Relaxed structures from a DFT study of the gas-phase oxidative addition Pt(CH3)2(CO) + CH3CH2I → Pt(C2H5)(CH3)2I(CO)

They can include metastable forms and fragments. Learned potentials proposed many of the starting structures.

A free molecule (5 C, 11 H, 1 I, 1 O and 1 Pt atoms, singlet), relaxed in ωB97X-D3(BJ):
19
pbc="F F F"
Pt 0.761 -0.129 0.484
C -0.654 0.424 -0.906
H -1.644 0.159 -0.512
H -0.619 1.512 -1.056
C -0.322 -0.343 -2.173
H -0.353 -1.43 -2.009
H 0.675 -0.089 -2.564
H -1.062 -0.094 -2.954
C -0.55 -1.534 1.19
H -0.601 -2.383 0.492
H -1.562 -1.131 1.347
H -0.164 -1.915 2.149
C -0.264 1.276 1.587
H -1.338 1.056 1.646
H 0.181 1.197 2.592
H -0.127 2.297 1.204
C 2.126 1.196 -0.19
O 2.9 1.925 -0.571
I 2.619 -1.993 0.247

The reactants' complex (5 C, 11 H, 1 I, 1 O and 1 Pt atoms, singlet), relaxed in ωB97X-D3(BJ):
19
pbc="F F F"
Pt -0.497 1.184 0.322
C 0.315 0.641 -1.516
H 0.787 1.489 -2.035
H 1.102 -0.123 -1.375
H -0.443 0.22 -2.2
C 0.91 2.683 0.289
H 1.892 2.254 0.036
H 0.633 3.399 -0.501
H 0.998 3.228 1.24
C -1.125 1.782 2.028
O -1.453 2.17 3.048
C 0.257 -2.56 0.561
H 0.818 -1.625 0.706
H -0.142 -2.881 1.535
H 0.957 -3.333 0.201
C -0.849 -2.372 -0.459
H -0.475 -2.03 -1.431
H -1.467 -3.268 -0.598
I -2.217 -0.858 0.147
